First-principles data

crystal; system; method; quadrupole coupling eQVzz/h of ⁶⁹Ga [MHz]; net spin on the atom (in its Voronoi cell) [electrons]
GaN; pair made of a F-on-N substitution and a Li-on-Ga substitution, charge +1, spin 1/2, about Cs symmetry, nucleus: Ga with 4 N at 1.93 to 1.94 Å, 1.94 Å from the atom with the most spin; PBEsol on HSE06 geometries; 4.92; 0.001